Calculations on C10H14CrN2NaO8 in C2/c with r2SCAN+rVV10 yield a V/N of 8.7 Å^3/atom.